First-principles data

Q: What does r²SCAN+rVV10 give for O2 on the chlorinated (-111) surface of monoclinic HfO2, carrying 2.3 terminal and 6.9 bridging Cl per nm² (molecular adsorption, coverage 0.76 nm⁻²)?
A: The minimum nonbonded O(ads)···Cl(surf) distance is 3.26 Å and the largest change in d(O–O) from the free to the adsorbed molecule is 0.000 Å.

Task: estimate the r²SCAN+rVV10 result for SiMe3(OMe) adsorbed on Si(100)-(2×1), with one Cl on each dimer atom (molecular adsorption, coverage 0.85 nm⁻²).
Answer: minimum nonbonded O(ads)···Cl(surf) distance 3.13 Å